Calculated properties

Crystal	Space group	Method	Lowest zone-center optical phonon frequency (negative if imaginary) [cm-1]
Ir₃BaB₂	P6/mmm	SG4	94.17
Ruddlesden–Popper PbCs₂Cl₂I₂	-	GGA-PBEsol	23.79